Calculated properties

At the DFT-r2SCAN level, YbSbO4 [I41/amd] shows a calculated density of 6.99 g cm⁻³, a ΔE vs. competing phases of 215 meV atom⁻¹ and a cohesive energy of 4.88 eV atom⁻¹. At the DFT-PBE level, Na₅Mn₆Sb₄As₂ [I4/mmm] shows a calculated density of 4.69 g cm⁻³, a ΔE vs. competing phases of 31 meV atom⁻¹, a cohesive energy of 2.91 eV atom⁻¹ and a Fermi-level density of states of 0.15 per eV per atom. According to DFT-r2SCAN, Cs₄P₂O₇ [Cm] has a calculated density of 4.06 g cm⁻³, a ΔE vs. competing phases of 28 meV atom⁻¹ and a cohesive energy of 4.64 eV atom⁻¹. At the DFT-r2SCAN level, ordered Sr₀.₅Ca₀.₅CO₃ [R3̄] shows a calculated density of 3.10 g cm⁻³, a ΔE vs. competing phases of 22 meV atom⁻¹ and a cohesive energy of 6.04 eV atom⁻¹. According to DFT-PBE, Rb₃BO₃ (rubidium orthoborate) [P6₃/m] has a calculated density of 3.00 g cm⁻³, a ΔE vs. competing phases of 8 meV atom⁻¹ and a cohesive energy of 4.40 eV atom⁻¹. At the DFT-r2SCAN level, Cs₂Zn₃N₂S [P1̄] shows a calculated density of 4.27 g cm⁻³, a ΔE vs. competing phases of 60 meV atom⁻¹ and a cohesive energy of 2.71 eV atom⁻¹. According to DFT-PBE, YH (yttrium monohydride) [P4/mmm] has a calculated density of 4.24 g cm⁻³, a cohesive energy of 3.71 eV atom⁻¹ and a Fermi-level density of states of 0.68 per eV per atom. According to DFT-r2SCAN, NbNiIr [Imm2] has a calculated density of 13.36 g cm⁻³, a ΔE vs. competing phases of 110 meV atom⁻¹, a cohesive energy of 6.45 eV atom⁻¹ and a Fermi-level density of states of 0.69 per eV per atom. According to r2SCAN+U, Mg₂Fe₂O₅ [P2₁/c] has a calculated density of 4.53 g cm⁻³ and a ΔE vs. competing phases of 82 meV atom⁻¹. At the r2SCAN+rVV10 level, MoNS [R3̄m] shows a calculated density of 5.35 g cm⁻³, a ΔE vs. competing phases of 270 meV atom⁻¹, a cohesive energy of 5.10 eV atom⁻¹ and a Fermi-level density of states of 0.46 per eV per atom. At the DFT-r2SCAN level, CsAu₃S₂ [P6₃/mmc] shows a calculated density of 6.24 g cm⁻³, a ΔE vs. competing phases of 50 meV atom⁻¹ and a cohesive energy of 3.33 eV atom⁻¹. At the r2SCAN+U level, Cr2ClF5 [I41md] shows a calculated density of 2.73 g cm⁻³ and a ΔE vs. competing phases of 46 meV atom⁻¹. According to DFT-r2SCAN, Na6Au7 [R-3m] has a calculated density of 9.27 g cm⁻³, a ΔE vs. competing phases of 19 meV atom⁻¹, a cohesive energy of 2.68 eV atom⁻¹ and a Fermi-level density of states of 0.24 per eV per atom. According to DFT-r2SCAN, BaSnBi₂ [P4/mmm] has a calculated density of 8.44 g cm⁻³, a ΔE vs. competing phases of 145 meV atom⁻¹, a cohesive energy of 2.92 eV atom⁻¹ and a Fermi-level density of states of 0.68 per eV per atom. According to DFT-r2SCAN, YScSe3 [Pnma] has a calculated density of 5.07 g cm⁻³, a ΔE vs. competing phases of 22 meV atom⁻¹ and a cohesive energy of 5.21 eV atom⁻¹. When KBF4 (orthorhombic, Pnma) is measured, the density is 2.498 g/cm³ (293 K). At the DFT-r2SCAN level, KBF₄ (potassium tetrafluoroborate) [I4̄] shows a calculated density of 2.63 g cm⁻³ and a cohesive energy of 4.98 eV atom⁻¹. At the rev-vdW-DF2 level, S2O4Cl2 [P1] shows a calculated density of 2.07 g cm⁻³ and a ΔE vs. competing phases of 36 meV atom⁻¹. According to DFT-PBE, AgMnF6 [P-1] has a calculated density of 4.10 g cm⁻³, a ΔE vs. competing phases of -50 meV atom⁻¹ and a cohesive energy of 3.57 eV atom⁻¹. According to DFT-r2SCAN, Na₄IrO₄ [Pmmm] has a calculated density of 4.27 g cm⁻³ and a cohesive energy of 3.75 eV atom⁻¹. At the DFT-r2SCAN level, tetragonal Heusler Rh₂CoSb shows a calculated density of 11.02 g cm⁻³, a ΔE vs. competing phases of 37 meV atom⁻¹, a cohesive energy of 4.78 eV atom⁻¹ and a Fermi-level density of states of 0.30 per eV per atom. At the DFT-PBE level, CaHf(BO₃)₂ [R3̄c] shows a calculated density of 4.79 g cm⁻³, a ΔE vs. competing phases of 10 meV atom⁻¹ and a cohesive energy of 6.90 eV atom⁻¹. At the DFT-r2SCAN level, LuYPt₂In [P4₂/mnm] shows a calculated density of 11.93 g cm⁻³, a ΔE vs. competing phases of 50 meV atom⁻¹, a cohesive energy of 5.62 eV atom⁻¹ and a Fermi-level density of states of 0.56 per eV per atom. According to DFT-r2SCAN, NaAcRe₂O₆ [Cmcm] has a calculated density of 9.56 g cm⁻³, a ΔE vs. competing phases of 114 meV atom⁻¹ and a cohesive energy of 5.86 eV atom⁻¹. At the DFT-r2SCAN level, TiNbV [P4/nmm] shows a calculated density of 6.39 g cm⁻³, a ΔE vs. competing phases of 68 meV atom⁻¹, a cohesive energy of 5.23 eV atom⁻¹ and a Fermi-level density of states of 1.01 per eV per atom.